Calculated properties

bare Cu(111) versus amorphous Si2N2O with 1.7 NH2, 3.4 OH and 3.4 NH per nm², initial uptake of HfCl4 with no inhibitor, p$_{precursor}$ = 10 Pa; transition-state theory on optB88-vdW//r2SCAN+rVV10 (no better than guessing on published processes) (remark: r2SCAN+rVV10 missed its lab check on sticking probabilities; first steps on ideal surfaces, not a film's selectivity; one patch of a glass that a learned potential made; the limits are for a further step that takes 1 s or no time; the slab has a lower form; this approach missed its lab check on selectivity; uptake on Si2N2O may be too high); lower limit of log10 of the uptake rate on Cu(111) over that on Si2N2O (150 °C): -8.1; lower limit of log10 of the uptake rate on Cu(111) over that on Si2N2O (250 °C): -9.6; lower limit of log10 of the uptake rate on Cu(111) over that on Si2N2O (350 °C): -10.6; upper limit of log10 of the uptake rate on Cu(111) over that on Si2N2O (150 °C): 0.0; upper limit of log10 of the uptake rate on Cu(111) over that on Si2N2O (250 °C): 0.0; upper limit of log10 of the uptake rate on Cu(111) over that on Si2N2O (350 °C): 0.0